- Mo2CaSrO8 [I-4m2], tantalum replacing molybdenum (site 1 of 2), site fraction 1/8: hybrid DFT (HSE06) substitutional energy 0.69 eV